Relaxed structures from a DFT study of Si on C's site near the interface of nitrided SiO2 on the polar faces of 4H-SiC

They can include metastable forms and reference structures, such as a clean host or a free molecule. Learned potentials proposed many of the starting structures, and made any amorphous part.

A periodic cell (C165H6N26O124Si245, charge +3, net moment 1 μB), relaxed in HSE06:
566
Lattice="10.6704 11.089 0 -11.524 11.089 0 -0.4669 -0.38 26.8402" pbc="T T T"
C -3.525 11.785 0.571
C 7.562 11.788 0.559
C 3.292 7.299 0.74
C 0.201 7.958 0.748
C -9.492 13.151 0.735
C 1.605 13.151 0.739
C 2.856 18.374 0.709
C -0.225 19.032 0.688
C -0.966 2.935 0.826
C -4.762 6.517 0.78
C -1.392 14.028 0.827
C -5.177 17.604 0.771
C 1.216 5.065 0.892
N -2.716 8.788 0.925
N 8.377 8.786 0.913
N -5.686 9.566 0.898
N 5.409 9.566 0.899
N -0.549 10.971 0.936
N 10.547 10.969 0.921
C 0.791 16.145 0.887
N -1.842 5.828 1.044
N -8.642 10.249 0.966
N 2.453 10.249 0.979
N -6.511 12.465 0.952
N 4.583 12.466 0.954
N -4.424 14.695 1
N 6.674 14.698 1.002
N -7.327 15.374 1.002
N 3.773 15.372 1.005
N -2.273 16.911 1.035
Si -6.071 7.854 1.301
Si 5.035 7.855 1.31
Si -1.05 9.295 1.341
Si -3.988 10.007 1.279
Si 7.107 10.008 1.271
Si -1.789 12.224 1.334
Si 9.305 12.22 1.323
Si 1.566 19.638 1.342
Si -1.475 20.375 1.309
Si 0.768 3.333 1.441
Si 2.949 5.518 1.449
Si -3.048 7.079 1.425
Si 1.993 8.555 1.374
Si -6.952 10.757 1.382
Si 4.143 10.759 1.386
Si -9.943 11.412 1.373
Si 1.154 11.415 1.383
Si -4.835 12.989 1.368
Si 6.259 12.991 1.369
Si -7.759 13.677 1.38
Si 3.337 13.678 1.385
Si 0.341 14.421 1.447
Si 2.522 16.603 1.446
Si -3.471 18.165 1.422
Si -2.317 4.136 1.454
Si -0.156 6.253 1.507
Si -2.745 15.224 1.453
Si -5.676 15.865 1.453
Si 5.42 15.867 1.462
Si -0.584 17.336 1.479
C -6.101 7.773 3.216
C 5.002 7.773 3.221
C -0.97 9.244 3.246
C -3.963 10.029 3.208
C 7.135 10.03 3.201
C -1.834 12.223 3.239
C 9.261 12.22 3.228
C 1.569 19.584 3.241
C -1.393 20.326 3.224
C 0.751 3.332 3.31
C -2.26 4.088 3.321
C 2.887 5.563 3.316
C -3.115 7.057 3.301
C 1.996 8.5 3.264
C -6.949 10.731 3.268
C 4.148 10.734 3.272
C -9.941 11.466 3.263
C 1.157 11.47 3.274
C -4.806 12.943 3.261
C 6.289 12.945 3.261
C -7.804 13.678 3.275
C 3.292 13.679 3.281
C 0.325 14.421 3.315
C -2.686 15.176 3.32
C -5.661 15.916 3.32
C 5.435 15.916 3.327
C 2.462 16.651 3.314
C -0.541 17.375 3.333
C -3.538 18.146 3.295
C -0.116 6.286 3.353
Si 8.844 10.485 3.849
Si 0.305 1.601 3.887
Si 2.46 3.825 3.917
Si -0.545 4.558 3.934
Si -3.535 5.329 3.934
Si 4.59 6.061 3.911
Si 1.596 6.786 3.921
Si -1.405 7.54 3.922
Si -4.396 8.3 3.871
Si 6.708 8.298 3.864
Si -7.383 9.003 3.869
Si 3.717 9.008 3.874
Si 0.725 9.744 3.891
Si -2.257 10.49 3.864
Si -5.241 11.229 3.888
Si 5.855 11.229 3.887
Si -8.231 11.955 3.894
Si 2.866 11.959 3.905
Si -0.12 12.694 3.901
Si -3.11 13.442 3.901
Si 7.986 13.44 3.895
Si -6.09 14.176 3.903
Si 5.005 14.178 3.909
Si 2.033 14.918 3.924
Si -0.97 15.649 3.932
Si -3.959 16.417 3.927
Si 4.162 17.152 3.916
Si 1.17 17.874 3.913
Si -1.827 18.625 3.909
Si 0.301 20.826 3.876
C 0.308 1.601 5.782
C 2.455 3.827 5.801
C -0.54 4.565 5.815
C -3.53 5.325 5.817
C 4.589 6.06 5.8
C 1.597 6.789 5.81
C -1.401 7.538 5.81
C -4.395 8.284 5.781
C 6.708 8.282 5.771
C -7.378 9 5.779
C 3.722 9.005 5.781
C 0.734 9.74 5.787
C -2.255 10.483 5.77
C 8.845 10.478 5.759
C -5.238 11.226 5.792
C 5.856 11.227 5.793
C -8.225 11.955 5.789
C 2.871 11.963 5.803
C -0.117 12.695 5.797
C -3.102 13.439 5.797
C 7.993 13.438 5.79
C -6.082 14.179 5.795
C 5.013 14.183 5.8
C 2.029 14.923 5.81
C -0.966 15.655 5.814
C -3.954 16.412 5.808
C 4.163 17.152 5.805
C 1.169 17.876 5.804
C -1.826 18.623 5.798
C 0.309 20.822 5.778
Si 0.744 3.326 6.394
Si -2.256 4.081 6.401
Si 2.883 5.555 6.399
Si -0.119 6.302 6.405
Si -3.112 7.053 6.416
Si -6.093 7.783 6.416
Si 5.011 7.784 6.396
Si 2.017 8.517 6.405
Si -0.974 9.262 6.409
Si -3.959 9.999 6.408
Si 7.138 9.996 6.393
Si -6.944 10.723 6.402
Si 4.147 10.73 6.411
Si -9.932 11.455 6.386
Si 1.165 11.459 6.405
Si -1.824 12.199 6.399
Si 9.27 12.197 6.383
Si -4.805 12.947 6.413
Si 6.287 12.951 6.409
Si -7.787 13.678 6.395
Si 3.309 13.691 6.411
Si 0.32 14.423 6.412
Si -2.68 15.171 6.405
Si -5.657 15.91 6.405
Si 5.435 15.913 6.421
Si 2.459 16.651 6.413
Si -0.544 17.39 6.405
Si -3.534 18.137 6.409
Si 1.591 19.597 6.412
Si -1.398 20.342 6.398
C -1.399 1.104 8.274
C 0.745 3.323 8.282
C -2.256 4.085 8.279
C -5.233 4.823 8.317
C 2.886 5.547 8.286
C -0.119 6.304 8.292
C -3.105 7.05 8.313
C -6.09 7.776 8.313
C 5.014 7.778 8.287
C -9.078 8.504 8.314
C 2.019 8.513 8.304
C -0.966 9.266 8.307
C -3.954 9.995 8.31
C 7.136 9.99 8.292
C -6.94 10.719 8.304
C 4.146 10.728 8.322
C -9.924 11.45 8.278
C 1.173 11.451 8.299
C -1.82 12.194 8.284
C -4.802 12.951 8.311
C 6.289 12.957 8.305
C -7.78 13.676 8.279
C 3.317 13.697 8.295
C 0.323 14.424 8.302
C -2.684 15.177 8.285
C -5.655 15.909 8.296
C 2.466 16.651 8.295
C -0.548 17.394 8.286
C -3.531 18.131 8.31
C -1.395 20.342 8.296
Si -0.99 2.839 8.854
Si -3.949 3.598 8.93
Si 1.166 5.067 8.865
Si -1.828 5.805 8.908
Si -4.81 6.549 8.941
Si -7.792 7.276 8.947
Si 3.309 7.28 8.883
Si 0.307 8.031 8.914
Si -2.668 8.774 8.937
Si -5.658 9.49 8.939
Si 5.431 9.495 8.92
Si -8.645 10.222 8.922
Si -11.63 10.972 8.897
Si -0.53 10.987 8.936
Si -3.521 11.718 8.932
Si 7.559 11.714 8.9
Si -6.507 12.443 8.918
Si 4.582 12.465 8.925
Si -9.48 13.168 8.869
Si 1.623 13.169 8.889
Si -1.417 13.928 8.866
Si -4.377 14.682 8.928
Si -7.349 15.396 8.894
Si 3.733 15.421 8.943
Si 0.753 16.185 8.883
Si -2.242 16.892 8.924
Si -5.239 17.633 8.921
Si -0.12 19.105 8.934
Si -3.101 19.857 8.919
Si 2.438 10.224 8.954
C -0.995 2.831 10.724
C 1.164 5.061 10.749
C -1.424 13.928 10.72
C 0.758 16.2 10.747
C -3.928 3.608 10.838
C -1.823 5.802 10.807
C -4.799 6.552 10.844
C 3.319 7.252 10.768
C 0.292 8.027 10.826
C -2.655 8.784 10.843
C -5.657 9.48 10.845
C 5.42 9.486 10.831
C -8.64 10.205 10.839
C -11.624 10.98 10.808
C -3.516 11.727 10.837
C 7.547 11.713 10.801
C -6.506 12.438 10.818
C 4.582 12.472 10.822
C -9.468 13.155 10.757
C 1.64 13.153 10.759
C -4.372 14.692 10.839
C -7.334 15.382 10.79
C -2.241 16.892 10.832
C -5.243 17.635 10.837
C -0.131 19.102 10.846
C -3.102 19.866 10.819
C -7.794 7.269 10.857
C 2.434 10.194 10.917
C -0.517 10.998 10.853
C 3.744 15.427 10.854
Si 0.321 14.429 11.139
Si 0.731 3.298 11.199
Si -1.414 1.116 11.337
Si 2.897 5.515 11.311
Si -2.203 4.081 11.439
Si -0.129 6.29 11.391
Si -3.088 7.055 11.436
Si 4.988 7.76 11.434
Si 2.014 8.404 11.44
Si 7.125 9.99 11.425
Si -6.928 10.714 11.444
Si 4.161 10.75 11.423
Si -9.9 11.44 11.396
Si -1.8 12.242 11.44
Si -4.805 12.962 11.434
Si 6.288 12.979 11.424
Si -7.776 13.67 11.412
Si -2.641 15.157 11.436
Si -3.522 18.136 11.418
Si -1.394 20.352 11.447
Si -5.21 4.834 11.477
Si -6.09 7.752 11.492
Si -9.093 8.476 11.47
Si -0.955 9.293 11.472
Si -3.956 10.004 11.451
Si 1.176 11.488 11.507
Si 3.297 13.709 11.455
Si -5.65 15.912 11.455
Si 2.437 16.634 11.483
Si -0.532 17.364 11.476
C 0.318 14.448 12.864
C 0.733 3.228 13.02
C 2.87 5.51 13.166
C -1.416 1.113 13.259
C -0.066 6.347 13.293
C -3.054 7.072 13.31
C -3.963 10.018 13.341
C 7.097 10.004 13.318
C -6.945 10.71 13.338
C 4.173 10.811 13.3
C -1.778 12.277 13.348
C -4.825 12.984 13.31
C 6.307 13.016 13.297
C -7.792 13.698 13.327
C -3.541 18.154 13.287
C -2.093 4.101 13.395
C -5.154 4.853 13.393
C -6.102 7.729 13.419
C 4.902 7.761 13.411
C -9.109 8.467 13.355
C -0.935 9.328 13.411
C -9.898 11.431 13.442
C 3.29 13.748 13.365
C -2.618 15.15 13.358
C -5.638 15.945 13.44
C 2.418 16.604 13.421
C -0.55 17.352 13.431
C -1.406 20.388 13.357
Si 0.305 1.564 13.492
C 1.188 11.579 13.511
Si 1.694 6.921 13.565
Si 2.342 3.791 13.738
Si -2.641 2.396 13.915
Si -0.231 4.56 13.89
Si -3.4 5.351 13.939
Si 4.48 5.981 13.91
Si -7.399 8.976 13.927
Si 3.782 9.162 13.94
Si 8.791 10.501 13.917
Si -5.254 11.254 13.939
Si 5.877 11.304 13.928
Si -0.069 12.988 13.903
Si -3.105 13.457 13.933
Si 1.798 14.857 13.879
Si -0.792 15.498 13.894
Si -3.849 16.433 13.926
Si -1.845 18.667 13.944
Si -1.372 7.585 13.956
Si -4.371 8.272 13.974
Si 6.697 8.275 13.956
Si -10.368 9.677 14.049
Si -2.286 10.581 13.964
Si -8.163 11.974 13.97
Si 2.937 12.056 14.005
Si -6.082 14.209 13.992
Si 5.029 14.252 13.996
Si -6.524 5.971 14.061
Si 1.153 17.817 14.078
Si 0.663 9.931 14.175
C 1.332 4.252 15.226
C 0.32 14.427 15.184
N 2.044 7.136 15.252
H 6.666 8.261 15.436
O -2.615 2.178 15.54
H -4.338 8.271 15.454
O -7.613 8.945 15.545
O 3.531 9.285 15.53
O 8.569 10.733 15.538
O -3.57 16.561 15.53
O -3.132 5.429 15.555
O -2.544 10.745 15.596
O -7.902 12.071 15.595
O 3.253 12.108 15.616
O -3.145 13.283 15.569
N -2.029 18.886 15.648
N -1.468 7.642 15.683
N -5.229 11.504 15.679
N 5.911 11.531 15.662
O 4.133 16.762 15.695
O 3.989 5.455 15.769
N -6.176 14.184 15.758
N 5 14.218 15.753
N 0.317 20.506 15.789
H 1.064 3.455 15.927
N 0.751 9.459 15.854
N 1.209 17.879 15.851
Si 2.192 5.628 16.056
Si 2.223 8.577 16.186
Si -3.608 11.849 16.205
Si 7.535 11.848 16.175
Si -8.959 8.425 16.29
Si -6.484 12.525 16.29
Si 4.673 12.587 16.289
H 0.305 14.399 16.271
Si -2.535 17.432 16.421
Si -2.122 6.26 16.501
Si -0.514 8.612 16.738
O -1.175 16.548 16.673
Si -1.043 19.873 16.682
Si -6.595 15.496 16.781
Si 4.592 15.593 16.753
O -0.861 5.304 16.973
Si 0.181 17.343 17.168
O -5.519 16.411 17.54
Si 0.54 5.896 17.611
O 0.245 7.495 17.642
O -4.992 5.197 17.745
O -2.939 6.836 17.737
O 2.662 8.274 17.696
O 7.517 11.954 17.746
O -3.337 17.889 17.714
O -0.403 18.773 17.694
O -8.512 8.412 17.814
O -3.64 11.959 17.777
O 3.487 14.989 17.817
O -1.737 20.794 17.805
O -1.197 9.485 17.893
O -6.654 12.574 17.897
O 4.512 12.608 17.896
O -7.628 14.966 17.917
Si -4.688 17.472 18.474
Si -4.265 6.396 18.553
O 0.704 16.735 18.593
O -5.207 7.699 18.702
O 5.939 7.707 18.677
Si 3.543 13.637 18.733
Si -7.564 13.585 18.805
O 0.207 0.673 18.851
O -0.236 11.69 18.851
O -9.06 13.033 18.934
O 2.072 12.975 18.85
O 0.909 5.388 19.079
O 1.948 10.306 19.119
Si 2.441 8.776 19.238
Si -1.098 10.365 19.247
Si 9.976 10.46 19.224
Si 7.174 11.47 19.247
O -9.104 10.398 19.327
O -5.155 10.358 19.301
O 5.975 10.371 19.264
Si -3.927 11.418 19.27
Si -8.678 8.84 19.353
Si 1.265 11.742 19.475
Si -9.865 11.804 19.571
Si 5.497 8.878 19.714
O -2.591 10.649 19.692
Si -5.624 8.86 19.757
O 8.512 10.759 19.752
O -4.135 16.822 19.832
O 3.9 8.797 19.903
O -3.693 5.899 19.97
O 1.429 7.785 20.037
O -7.212 8.788 20.014
Si 0.209 17.446 20.014
O 6.994 12.823 20.093
O -1.43 17.267 20.069
O 0.945 18.912 20.061
O -4.076 12.749 20.161
O 4.106 13.835 20.219
O -1.064 6.405 20.321
Si 0.57 6.412 20.302
O -6.947 13.785 20.257
O -0.395 9.767 20.61
O -0.837 20.913 20.569
Si -2.772 16.575 20.7
O -2.212 3.923 20.799
Si -2.369 5.551 20.829
O -2.642 14.955 20.835
O -4.901 8.502 21.142
O 6.152 8.508 21.127
O 1.098 11.835 21.092
O -10.118 11.946 21.169
Si -3.205 2.729 21.296
Si -3.632 13.772 21.345
O 0.714 16.749 21.384
O 1.115 5.741 21.63
Si 4.668 13.703 21.731
Si -10.922 10.689 21.841
Si 0.231 10.664 21.838
Si -6.438 13.69 21.792
O 6.08 14.494 21.814
O -5.014 14.457 21.864
O 7.57 10.448 22.143
O -3.029 17.221 22.145
O -3.444 10.416 22.165
O -6.118 12.171 22.241
O 5.021 12.181 22.172
O -2.594 5.994 22.344
O -2.49 1.866 22.468
Si -4.462 9.217 22.506
Si 6.578 9.234 22.494
O -2.911 12.939 22.529
O -0.971 11.235 22.729
O -0.61 0.092 22.755
O -9.877 9.928 22.813
O 3.56 14.222 22.764
O -7.582 14.261 22.763
O 1.239 9.903 22.851
Si -2.534 11.438 23.012
Si 8.503 11.45 22.985
Si 0.838 16.849 22.99
Si 1.261 5.833 23.215
O -5.735 9.816 23.286
O 5.304 9.833 23.274
O -3.736 8.144 23.418
O 7.321 8.162 23.394
O 1.376 15.427 23.499
Si -3.815 17.701 23.453
O 1.896 17.973 23.46
Si -3.42 6.586 23.57
O 2.327 6.978 23.559
Si -6.243 11.304 23.601
Si 4.844 11.35 23.551
O 1.819 4.42 23.715
O -4.771 5.718 23.716
O -5.141 16.801 23.675
O -0.543 17.191 23.74
O -0.146 6.18 23.882
O -7.801 11.246 23.93
O 3.276 11.346 23.85
Si 2.73 14.753 24.032
Si 3.189 3.678 24.097
Si -9.103 10.345 24.183
Si 2.04 10.382 24.187
O 8.161 11.118 24.547
O -2.882 11.11 24.575
O -6.561 7.337 24.738
O 4.608 7.327 24.748
O 4.225 4.677 24.828
Si -8.162 7.506 24.811
O -5.38 11.936 24.834
O 5.693 11.971 24.804
O 3.702 15.791 24.794
O -2.892 17.63 24.755
Si -5.87 5.875 24.87
Si 5.31 5.868 24.861
O -2.54 6.545 24.907
Si 3.025 7.581 24.868
O -8.635 9.021 24.95
O 2.63 9.121 24.981
O -10.045 11.234 25.138
O -8.847 13.599 25.09
O 2.205 13.635 25.076
Si -1.418 17.139 25.099
O -0.04 2.201 25.237
Si -1.052 6.067 25.208
O 1.079 11.235 25.154
O -0.482 13.265 25.239
O -2.824 2.361 25.373
O -3.251 13.449 25.381
O -1.164 4.478 25.524
Si -3.906 11.945 25.536
Si 7.162 11.958 25.521
O -1.568 15.567 25.495
Si 1.427 1.662 25.698
Si 0.993 12.755 25.703
Si -1.794 14.006 25.849
Si -1.368 2.912 25.851
O -0.751 18.23 26.136
O -5.031 5.857 26.242
O 2.534 6.76 26.18
O -0.339 7.157 26.207
O -5.381 16.961 26.237
O 2.076 17.78 26.155
H 0.782 4.697 26.642
H 0.363 15.771 26.638
